ordered Ge0.5Sn0.5O, nanosheet
functional: DFT-LDA
ionization potential (IP): 5.4 eV

chromium molybdenum oxide (CrMoO6), nanosheet, both in-plane lattice constants changed by -1%
functional: HSE06 hybrid DFT
remark: doubtful
ionization potential (IP): 9.7 eV

GeSc2Se2Te2, sheet
functional: rev-vdW-DF2
remark: doubtful
ionization potential (IP): 5.4 eV

Bi3AsSeSTe4, nanosheet
functional: PBE0@PBE
remark: doubtful
ionization potential (IP): 5.7 eV

ordered Mo0.75W0.25S2, nanosheet, both in-plane lattice constants changed by +0.8%
functional: DFT-LDA
ionization potential (IP): 6.2 eV

HfSnSeS3, nanosheet
functional: revPBE
ionization potential (IP): 6.4 eV

indium selenide (InSe), nanosheet
functional: DFT-LDA
ionization potential (IP): 6.1 eV

Bi5SbSeTe8, nanosheet, both in-plane lattice constants changed by -2%
functional: MS2
ionization potential (IP): 5.1 eV

SnGePCl, nanosheet, both in-plane lattice constants changed by +0.75%
functional: rev-vdW-DF2
ionization potential (IP): 6.0 eV

Al6Se5S, nanosheet, both in-plane lattice constants changed by +0.5%
functional: LAK
ionization potential (IP): 6.3 eV

MoSeTe, sheet, -1.5% uniaxial strain along a shortest lattice vector
functional: DFT (PBE)
remark: doubtful
ionization potential (IP): 4.8 eV

tungsten telluride (WTe2), nanosheet, +1.6% in-plane uniaxial strain perpendicular to the shortest lattice vector
functional: r2SCAN meta-GGA
ionization potential (IP): 4.8 eV

GeO, nanosheet
functional: HSE06 hybrid DFT
ionization potential (IP): 6.3 eV

Ge2SSe, sheet, +1.2% biaxial strain in its plane
functional: revTPSS
ionization potential (IP): 4.9 eV

tin chloride (SnCl2), nanosheet
functional: SCAN
ionization potential (IP): 7.0 eV

ordered Hf0.5Zr0.5Se2, nanosheet
functional: PBE0@PBE
ionization potential (IP): 6.2 eV

Mo3S4Se2, sheet
functional: DFT (PBE)
remark: doubtful
ionization potential (IP): 5.4 eV

InGaSSe, sheet
functional: r2SCAN meta-GGA
remark: doubtful
ionization potential (IP): 6.1 eV

GeBi2Te4, nanosheet
functional: DFT (PBE)
remark: doubtful
ionization potential (IP): 5.2 eV

GeBi2Se2Te2, nanosheet
functional: HSE06@PBE
remark: doubtful
ionization potential (IP): 6.3 eV

ordered InSe0.75S0.25, nanosheet, both in-plane lattice constants changed by +1.6%
functional: DFT (PBEsol)
remark: doubtful
ionization potential (IP): 5.9 eV

ZrNBr, nanosheet
functional: optB88-vdW
ionization potential (IP): 6.5 eV

WMoS2Se2, nanosheet, both in-plane lattice constants changed by -0.8%
functional: HSE06 hybrid DFT
ionization potential (IP): 5.8 eV

SnSSe, nanosheet, +0.75% in-plane uniaxial strain perpendicular to the shortest lattice vector
functional: vdW-DF2
remark: doubtful
ionization potential (IP): 6.9 eV

hafnium titanium sulfide (Hf2TiS6), nanosheet, both in-plane lattice constants changed by -1.5%
functional: DFT (PBEsol)
ionization potential (IP): 6.0 eV

ordered In0.5Ga0.5Se, nanosheet
functional: SCAN
remark: doubtful
ionization potential (IP): 6.1 eV

GaTe, sheet
functional: HSE06@PBE
ionization potential (IP): 5.7 eV

CuTe2Cl, nanosheet
functional: r2SCAN meta-GGA
ionization potential (IP): 5.2 eV

AsSbSTe2, nanosheet
functional: PBE+D3(BJ)
remark: doubtful
ionization potential (IP): 5.9 eV

magnesium aluminum hydride (MgAl2H8), nanosheet, both in-plane lattice constants changed by +1.5%
functional: r2SCAN meta-GGA
ionization potential (IP): 8.1 eV

PtSSe, nanosheet, both in-plane lattice constants changed by -3%
functional: BLYP
ionization potential (IP): 5.5 eV

HfPt2SSe5, nanosheet, uniaxial strain of -1% parallel to the shortest primitive vector
functional: HSE06@PBE
remark: doubtful
ionization potential (IP): 5.9 eV